formula  system  functional  remark  transition-state energy relative to that on the clean surface, both referenced to the gas phase [eV]
Langmuir–Hinshelwood step MoO2Cl2* + B* → MoO2Cl* + BCl* on the (110) surface of Mo precovered with 23.2 B per nm²  1.12 nm² of surface per periodic cell  rev-vdW-DF2  this method missed its lab check on clean surfaces' barriers; the barrier may be far too high, as the path may not begin at the reactant's lowest pose; it binds differently on the clean surface  3.66